At the HSE06 level, Al on Ge's site next to Ga on Ge's site in rutile GeO2 (space group P42/mnm) (in its lowest form at each charge) (remark: not checked against measurements) shows an acceptor ionization energy (-/0) of 0.24 eV, a pressure coefficient of the (0/-1) transition level relative to the valence band maximum of -6 meV/GPa and a pressure coefficient of EC − ε(0/-1) of 58 meV/GPa.
According to ωB97X-D3(BJ), the gas-phase abstraction Hf(N(CH3)2)3Cp + CH3 → Hf(CH3NCH2)(N(CH3)2)2Cp + CH4 has a change in entropy from reactants to products at 298 K and 1 bar of -15.3 J/(mol K) and a ΣZPE(products) − ΣZPE(reactants) of 6.6 kJ mol⁻¹.
At the HSE06 level, an As vacancy near the HfO2/In-terminated InAs(001) interface (1.9 Å from interface 1 toward the InAs bulk, top cation-terminated (001) InAs/HfO2 boundary, bonds to 4 In) (remark: one site in one model; one charge is only metastable; includes a wider rearrangement of the stack; not converged with the cell's size; this method missed its lab check; includes rebonding) shows an offset ΔQ of the potential energy minima in the configuration coordinate diagram, +1/-1 of 19.3 amu^½ Å.
According to LAK on r2SCAN geometries, an H atom (neighbours In at 1.77 Å (which has 5 O), In at 2.15 Å (6 O); nearest O at 2.54 and 2.58 Å) at interstitial H (charge -1; as H on metal; nearest metals In at 1.8 Å, In at 2.1 Å, Ga at 2.7 Å, In at 3.2 Å and Ga at 3.4 Å) in amorphous indium-gallium oxide (1:1 In:Ga) (remark: such values missed their lab check, which had only other elements; a learned potential made the glass; usually not the lowest form at this charge; includes a lasting rearrangement of the glass) has a nuclear quadrupole coupling constant C_Q of ²H of 0.059 MHz and an electric-field-gradient (EFG) asymmetry η of 0.28.
At the HSE06-D3(BJ)//r2SCAN+rVV10 level, the reaction O-AlCl(OH)* + H2O → O-Al(OH)2* + HCl (co-reactant's ligand exchange; following O-H* + AlCl3 → O-AlCl2* + HCl and then O-AlCl2* + H2O → O-AlCl(OH)* + HCl; the grafted Al is bonded to one O and one OH of the surface) on α-cristobalite SiO2(101) with 4.9 single silanols per nm² (1.63 nm² cell) (remark: not checked against measurements) shows a reactant Ead (negative for exothermic adsorption) of -0.93 eV, an energy of the separated products relative to the separated reactants of 0.42 eV, an energy of reaction with all products still adsorbed, relative to the isolated reactants of -0.14 eV and a desorption energy of the gaseous byproduct of 0.56 eV.
According to HSE06, Cl_O in amorphous In-Zn oxide (In:Zn = 1:1) (site-averaged) (remark: a learned potential made the glass; not checked against measurements; the sites that gave a value needn't be typical; some of the neutral vacancies are shallow in r2SCAN, and may ionise in a larger cell) has a Fermi level, counted upwards from the conduction band minimum, at which the ion takes two electrons and parts into a neutral O vacancy and a distant ion (charge +1) of 0.76 eV.
According to HSE06+D3(BJ), an O vacancy near the a-HfO2/monolayer-WSe2 interface (distance to interface 1 = 2.5 Å, in a-HfO2, Hf coordination number 3) (remark: one site in one model; one charge is only metastable; the defect moves or rebonds away from this site; a lower structure may be missing; this method missed its lab check) has an Et − EV (+2/+1, ML WSe2) of 2.28 eV, an EC − ε(+2/+1) for monolayer WSe2 of -0.53 eV, a +2/+1 CTL referenced to the VBM of amorphous HfO2 of 4.64 eV, a conduction band minimum of amorphous HfO2 minus the (+2/+1) charge transition level of 0.92 eV, an Et − EV (+2/0, ML WSe2) of 1.91 eV and an EC − ε(+2/0) for monolayer WSe2 of -0.17 eV.
At the r2SCAN+rVV10 level, an O atom (in a molecule with no bond to the surface; bonded to H and S; donating an H bond to O) of intact adsorbed MeSO3H on amorphous HfO2 with a surface OH density of 6.7 nm⁻² (surface coverage 0.84 nm⁻²) (remark: one small patch, and a learned potential made the glass; at best metastable, as a reacted form is lower) shows a bond distance R(O–H) of 1.04 Å, a bond distance R(O–S) of 1.56 Å, a r(H···O) as hydrogen-bond donor of 1.51 Å and a perpendicular height above the outermost heavy atom of the adsorbate-free substrate of -1.6 Å.
According to r2SCAN, polar orthorhombic (Pca21) HfO2 with Sr on 3.12% of the cation sites and Nb on 6.25% of the cation sites (stress-free, one quasi-random Hf29Nb2SrO64 cell, uniform polarization reversal with the polar and spacer layers swapping roles) (remark: not checked against measurements) has an energy of the switched state relative to the initial state, with the dopant sites unchanged of -1.3 meV per formula unit and a spontaneous polarisation along c, taken as half the switched charge of 51.9 μC cm⁻².
According to HSE06, a Zn_Y center in cubic yttria (space group Ia-3) (charge +1, spin 1, on the Y site with 6 O at a mean 2.28 Å, about C2 symmetry, nucleus: Y with 6 O at 2.23 to 2.36 Å, 2.36 Å from the atom with the most spin, mean of 2 alike) (remark: a lower, rearranged state exists) has an integrated spin magnetization in the atom's Voronoi volume of -0.006 electrons, a s-orbital spin population in the atom's PAW sphere of -0.001 electrons, an atomic p spin population ρp (PAW sphere) of -0.004 electrons and an atomic d spin population ρd (PAW sphere) of -0.007 electrons.
According to r2SCAN molecular dynamics, one impact of a neutral 5 eV F atom on bare Mo(110) (incident along the normal, on a line that passes 0.87 Å from Mo at the top and 0.84 Å from Mo 2.1 Å below the top, slab at 0 K, depths below the host's highest atom, negative above it) (remark: one trajectory, not a mean) has a kinetic energy carried by the projectile 39.8 fs into the trajectory of 6.75 eV, a kinetic energy carried by the projectile 47.3 fs into the trajectory of 6.84 eV, a kinetic energy carried by the projectile 137.6 fs into the trajectory of 4.47 eV, a kinetic energy carried by the projectile 261.5 fs into the trajectory of 3.74 eV, a kinetic energy carried by the projectile 396.2 fs into the trajectory of 1.99 eV and a kinetic energy carried by the projectile 596.7 fs into the trajectory of 0.61 eV.
According to r2SCAN+rVV10, one adsorbed In atom on an Hf(0001) substrate (remark: this method missed its lab check on metal adatoms; the slab's magnetism may be an artefact) has an energy change on adsorbing an isolated atom on the surface (negative if bound) of -3.311 eV.
At the r2SCAN level, a single layer of SnS-type PbTe (structure relaxed starting from a polar configuration) (remark: not checked against measurements; it has no polar well) shows a unit-cell length along the armchair direction of 4.631 Å, a zigzag lattice parameter azz of 4.632 Å, a geometric thickness (between the outermost planes of atomic centers) of 3.26 Å and a polar displacement of the metal atoms along the armchair direction of 0.002 Å.
According to HSE06, an O vacancy with added H and F near the a-Al2O3/a-SiO2 interface (z = 1.2 Å into amorphous Al2O3, with z = 0 at interface 1) (remark: one site in one model; shallow levels aren't counted; includes a wider rearrangement of the stack) has a lowest-formation-energy charge state with the Fermi level at the valence band edge of amorphous Al2O3 of 2 e and an equilibrium defect charge in the n-type limit, EF = EC of amorphous Al2O3 of 0.00 e.
At the HSE06 level, a C_Si center in β-silicon nitride shows a dNN(C–N) at q = +1 of 1.37 Å and a displacement of C from the lattice site in charge state +1 of 0.67 Å.
According to RPBE ΔSCF on r2SCAN+rVV10 geometries, an N atom (in C2H6N; bonded to 2 C, and to 2 Au of the surface) of the adsorbed product of the step SiMe3(NMe2) → SiMe3* + NMe2* on pristine Au(111) (surface coverage 0.86 nm⁻²) (remark: its lab check passed, but had no case like this; the real surface's full reconstruction is left out; the product may have lower forms) has an EB(N 1s) (EF = 0, calibrated to one experimental line) of 397.45 eV.